{"formula": "(-111)-oriented monoclinic HfO2 after surface hydroxylation (2.3 × 10¹⁴ terminal and 2.3 × 10¹⁴ bridging OH groups/cm²)", "case": "surface Hf atom (bonded to 6 O, and to O of the adsorbate; 1.8 Å below the adsorbate-free surface's top heavy atom) beside the adsorbed product of the step O-Ta(NtBu)(NEt2)2* + H2O → O-Ta(NtBu)(NEt2)(OH)* + HNEt2 (earlier: Ta(NtBu)(NEt2)3 binds at O-H and loses NEt2 as HNEt2), adsorbed at a surface density of 0.76 × 10¹⁴ per cm²", "xc": "PBEsol ΔSCF on r2SCAN+rVV10 geometries", "remark": "its lab check passed, but had no case like this; its calibration, in a metal, may not carry over; the product may have lower forms; less sure for a transition metal in a compound", "Hf 4f7/2 BE (vs. E_vac of the adsorbate-free surface, one-point calibration to experiment) [eV]": 21.04}